Computed values

a single Mo adatom on Ta(110) with Mo in a quarter of its top layer by r2SCAN+rVV10 (remark: the added element's arrangement is assumed) => closest Ta separation at the diffusion saddle point (lowest-barrier hop) 2.41 Å, adatom height at the transition state of the easiest hop, relative to the clean surface's outermost atom 1.82 Å, Bader charge at the saddle point of the lowest-barrier hop -0.35 e, magnitude of the adatom's Hirshfeld spin moment at the transition state of the lowest-barrier hop 0.99 μ_B
a single Co adatom on one layer of pseudomorphic Ta on Mo(110) by r2SCAN+rVV10 (remark: functionals disagree on its spin; the added element's arrangement is assumed) => closest Ta separation at the diffusion saddle point (lowest-barrier hop) 2.45 Å, adatom height at the transition state of the easiest hop, relative to the clean surface's outermost atom 1.97 Å, Bader charge at the saddle point of the lowest-barrier hop -0.35 e, magnitude of the adatom's Hirshfeld spin moment at the transition state of the lowest-barrier hop 1.95 μ_B
a single Ni adatom on bare θ-TaN(0001), ending in Ta by rev-vdW-DF2 => closest Ta separation at the diffusion saddle point (lowest-barrier hop) 2.40 Å, adatom height at the transition state of the easiest hop, relative to the clean surface's outermost atom 1.85 Å, Bader charge at the saddle point of the lowest-barrier hop -0.57 e, magnitude of the adatom's Hirshfeld spin moment at the transition state of the lowest-barrier hop 0.00 μ_B